Calculated properties

compound & space group & case & method & result & lab value \\
\hline
As$_{4}$Te$_{3}$ & R$\bar{3}$m, No. 166 & - & r²SCAN+D3(BJ) & mean atomic volume 25.8 Å³ per atom & - \\
Sb2O3 & R-3c & - & PBE0 & calculated smallest valence-to-conduction band gap at the same k-point 4.075 eV; median of the optical transition energies 7.755 eV & Sb2O3 (orthorhombic, Pccn): optical gap 3.3 eV \\
Al$_{3}$InN$_{3}$Sb & Cm, No. 8 & - & DFT (PBEsol) & formation energy -0.63 eV per atom & - \\
potassium nickel hydride K$_{2}$NiH$_{4}$ & I4/mmm, No. 139 & - & PBEsol+DMFT & largest long-lived d-shell local moment in the paramagnetic state 0.011 μB; max. instantaneous d moment 0.864 μB & - \\
α-Ta$_{2}$C & P$\bar{3}$m1, No. 164 & - & r2SCAN meta-GGA & lowest optical phonon frequency at Γ (imaginary shown as negative) 123.8 cm⁻¹ & - \\
intermetallic Eu$_{2}$MgZnAl$_{6}$ & C222, No. 21 & (100) in-plane biaxial strain of -1.5% & HSE06 hybrid DFT & calculated E$_{g}$ 0.00 eV & - \\
Sc2CrNi9 & P4/mmm & +1% uniaxial strain along [001] & DFT (PBEsol) & net magnetic moment μ 0.07 μ_B/atom & - \\
Ga$_{3}$Al$_{5}$Sb$_{4}$As$_{4}$ & Cm, No. 8 & - & r2SCAN meta-GGA & mean atomic volume 26.6 Å³ per atom & - \\
intermetallic Ru$_{4}$CoAu$_{4}$ & I4/mmm, No. 139 & (100) in-plane biaxial strain of -3.6% & LDA (VWN) & density of electronic states g(E) within roughly 0.2 eV on either side of the Fermi level 1.206 states/eV per atom; spin polarisation in the vicinity of the Fermi level -21.72 %; maximum local spin moment 1.726 μB & - \\
MnBa$_{2}$TeO$_{6}$ & P4/mmm, No. 123 & - & r²SCAN+rVV10 & net magnetic moment μ 0.40 μ_B/atom & - \\
Zr$_{5}$BSn$_{3}$ & P6$_{3}$/mcm, No. 193 & -1% [1$\bar{1}$00] uniaxial strain & r2SCAN meta-GGA & mean transverse strain ε$_{trans}$ 0.232 % & - \\
intermetallic VAu$_{4}$ & C2/m, No. 12 & - & PBEsol+DMFT & largest long-lived d-shell local moment in the paramagnetic state 2.627 μB; max. instantaneous d moment 3.003 μB & - \\